Computed values

At the r2SCAN meta-GGA level, Ba3SeO6(111) in C2/m, monoclinic shows a surface energy of 0.62 J m⁻². According to r2SCAN meta-GGA, RaSc(BO3)F2(0001) in P-62c, hexagonal has a surface energy of 0.61 J m⁻². At the r2SCAN meta-GGA level, TbTiO3F(001) in C2/m, monoclinic shows a surface energy of 0.69 J m⁻². According to r2SCAN meta-GGA, U2RuC2(110) in I4/mmm, tetragonal has a surface energy of 1.66 J m⁻². According to r2SCAN meta-GGA, SrIrAs2(001) in Cmcm, orthorhombic has a surface energy of 0.68 J m⁻². At the r2SCAN+rVV10 level, the (101) surface of Sr4TiN4 in P-1 shows a surface energy of 1.02 J m⁻². According to r2SCAN+rVV10, BaSn3S4(111) in Pm, monoclinic has a surface energy of 0.46 J m⁻². According to r2SCAN meta-GGA, benitoite-type BaZrSi3O9(10-12) has a surface energy of 1.37 J m⁻². According to r2SCAN meta-GGA, Ca2Nb2O7(10-10) in P-31m, trigonal has a surface energy of 0.50 J m⁻². At the r2SCAN meta-GGA level, YRh2B2C(213) in I4/mmm, tetragonal shows a surface energy of 1.95 J m⁻². According to r2SCAN meta-GGA, Y2Ni3Si5(130) in Ibam, orthorhombic (NSP calculation) has a surface energy of 1.61 J m⁻². According to r2SCAN meta-GGA, V4MoMn(203) in P4/mmm, tetragonal has a surface energy of 2.70 J m⁻².